- Ni2CuGa in No. 119: BEEF-vdW ΔEf -0.21 eV atom⁻¹
- Au7Co in No. 225: PBEsol (remark: not the ground state; without LO-TO splitting) top zone-centre optical mode 170 cm-1
- Ag2In in No. 8: r2SCAN calculated E_gap 0.00 eV
- Ba3GeN in No. 221: PET-OMAD-S (machine-learned potential) G_VRH 16.76 GPa, VRH-averaged elastic modulus E 43.18 GPa, elastic constant C11 54.05 GPa, elastic constant C12 24.02 GPa, elastic constant C44 18.03 GPa, Poisson's ratio (Hill) 0.288
- In2Te in No. 166: HISS+SOC mean atomic volume 31.6 Å3/atom
- beta-GaS in P63/mmc: HSE06+D3 minimum optical phonon frequency ω_min at the Γ point (imaginary modes negative) 24.53 cm-1
- Cu2CrS4 in I-42m, at 8 GPa: HISS calculated minimum direct band gap 1.490 eV
- CsIrTe2 in R-3m, +2.25% uniaxial strain along [0001]: r2SCAN+D3(BJ)-ATM mean atomic volume 31.0 Å3/atom
- Ta3Mn in P4/mmm: PBEsol minimum optical phonon frequency ω_min at the Γ point (imaginary modes negative) 107.4 cm-1
- In2Ga3P2As3 in No. 44, under biaxial strain of +2% in the (001) plane: optB88-vdW mean atomic volume 25.8 Å3/atom
- CsRbCaCl4 in No. 107, under biaxial strain of +1.2% in the (001) plane: LDA calculated minimum direct band gap 5.051 eV
- Ca3InO in No. 221: MACE-MPA-0 (machine-learned potential) mean atomic volume 23.7 Å3/atom
- MgZn4Se2Te3 in No. 160: MS2 calculated E_gap 0.95 eV
- ordered CdS0.5Te0.5 in No. 141: r2SCAN mean atomic volume 24.3 Å3/atom
- BaCaZnSn in F-43m: PBEsol G_VRH 20.67 GPa, VRH-averaged elastic modulus E 51.33 GPa, elastic constant C11 55.09 GPa, elastic constant C12 22.17 GPa, elastic constant C44 24.06 GPa, Poisson's ratio (Hill) 0.242
- InGeI2Br in Cm: HSE06 calculated E_gap 2.06 eV
- CdGa2O4 (cadmium gallate) in No. 111, under biaxial strain of +1.2% in the (001) plane: r2SCAN static relative permittivity 7.5
- Ag2CuIn in No. 25: SCAN+rVV10 (remark: doubtful: it relaxed to a cell whose proportions differ from the given one's by over 8%) mean atomic volume 16.6 Å3/atom
- RbCsZnO2 in No. 107: BLYP (remark: doubtful) mh* (harmonic average over directions) 2.270 mₑ
- ordered AgBr0.2I0.8 in No. 139: mBEEF mh* (harmonic average over directions) 0.557 mₑ
- ScAl2N3 in No. 119, at p = 10 GPa: PET-OMAD-S (machine-learned potential) minimum optical phonon frequency ω_min at the Γ point (imaginary modes negative) 205.5 cm-1, isotropic average of the lattice thermal conductivity tensor at 300 K 109.0 W/mK, phonon thermal conductivity κph in the plane normal to c at 300 K 136.1 W/mK, average κL at 300 K (isotopically pure) 109.2 W/mK
- Ag2In2Se3S in Pm, -1% uniaxial strain along [010]: optB86b-vdW electronic density of states near the Fermi level (within about 0.2 eV) 0.060 states/eV per atom
- In2GaAl2Sb5 in R3m: GAM minimum optical phonon frequency ω_min at the Γ point (imaginary modes negative) 26.80 cm-1
- HfZrNbTe6 in No. 156: r2SCAN electronic density of states near the Fermi level (within about 0.2 eV) 0.424 states/eV per atom
- NbRh5 in No. 65: HISS (remark: without LO-TO splitting) top zone-centre optical mode 273 cm-1
- CsAgH2I4 in No. 97: MS0 mean atomic volume 35.6 Å3/atom
- TiRh2 in No. 65: PET-OMAD-S (machine-learned potential) (remark: without LO-TO splitting) top zone-centre optical mode 280 cm-1
- TiRuCoGa in No. 216, at p = 2 GPa: BEEF-vdW mean atomic volume 13.2 Å3/atom
- CaIrSn in No. 129: r2SCAN mean atomic volume 23.1 Å3/atom
- WRuCoNi in No. 47: PBEsol ΔEf -0.05 eV atom⁻¹
- Ga4N3Sb in No. 6: LDA mean atomic volume 15.5 Å3/atom
- Rh4AgLi in No. 47, +3.6% shear, axes [010] and [001]: PBEsol (remark: without LO-TO splitting) top zone-centre optical mode 534 cm-1